a-Ga2O3, Ga atom (bonded to 4 O and 1 H; to 5 O without the defect; 1.74 Å from the defect) at an O vacancy holding two H (charge +2; as one H on metal and a hydroxyl; the missing O was bonded to 3 Ga; nearest metals Ga at 1.8 Å, Ga at 1.9 Å, Ga at 2.3 Å, Ga at 3.0 Å and Ga at 3.7 Å) / HSE06 on r2SCAN geometries (remark: such values missed their lab check; a learned potential made the glass) / ⁷¹Ga quadrupolar coupling constant C_Q: -9.5 MHz
amorphous GaZnO_x (Ga/Zn = 2/1), Ga atom (bonded to 4 O; to 5 O without the defect; 2.85 Å from the defect) at an O vacancy holding one H (charge -1; as H on metal; the missing O was bonded to 3 Ga; nearest metals Ga at 1.2 Å, Ga at 1.8 Å, Ga at 2.8 Å, Ga at 2.9 Å and Zn at 3.5 Å) / HSE06 on r2SCAN geometries (remark: such values missed their lab check; a learned potential made the glass; metals trap two of the electrons) / ⁷¹Ga quadrupolar coupling constant C_Q: 19.3 MHz
amorphous InGaO_x (In/Ga = 1/2), Ga atom (bonded to 5 O; 2.36 Å from the defect) at interstitial H (charge -1; as a hydroxyl; nearest metals Ga at 2.4 Å, In at 2.8 Å, Ga at 2.9 Å, Ga at 3.1 Å and Ga at 3.4 Å) / HSE06 on r2SCAN geometries (remark: such values missed their lab check; a learned potential made the glass; metals trap two of the electrons, and in HSE06 such forms are almost never as stable as charge +1) / ⁷¹Ga quadrupolar coupling constant C_Q: 17.8 MHz
amorphous InGaO_x (In/Ga = 1/5), Ga atom (bonded to 4 O; to 5 O without the defect; 2.24 Å from the defect) at an O vacancy (charge +2; the missing O was bonded to 3 Ga; nearest metals Ga at 2.2 Å, Ga at 2.3 Å, Ga at 2.3 Å, Ga at 3.4 Å and In at 3.4 Å) / r2SCAN (remark: such values missed their lab check; a learned potential made the glass) / ⁷¹Ga quadrupolar coupling constant C_Q: 17.1 MHz / electric-field-gradient (EFG) asymmetry η: 0.71